{"formula": "bare Cu(111) versus amorphous SiO2 with 4.1 OH per nm²", "case": "initial uptake of tetraisopropoxohafnium after the inhibitor aniline (100 Pa; a full layer wherever it stays), precursor at 10 Pa", "xc": "transition-state theory on r²SCAN+rVV10 (no better than guessing on published processes)", "remark": "this method missed its lab check on sticking probabilities; first steps on ideal surfaces, not a film's selectivity; one patch of a glass that a learned potential made; the limits are for a further step that takes 1 s or no time; the slab has a lower form; this approach missed its lab check on selectivity; uptake on Cu(111) is rough", "lower limit of log10 of the uptake rate on Cu(111) over that on SiO2 (150 °C)": -30.9, "lower limit of log10 of the uptake rate on Cu(111) over that on SiO2 (250 °C)": -26.5, "upper limit of log10 of the uptake rate on Cu(111) over that on SiO2 (150 °C)": -25.9, "upper limit of log10 of the uptake rate on Cu(111) over that on SiO2 (250 °C)": -22.5}